[HSEsol] Li5Te2Cl (P3m1): formation energy = -1.3 eV per atom
[r²SCAN] TiBe2P2 (P63/mmc): average volume per atom = 13 A^3/atom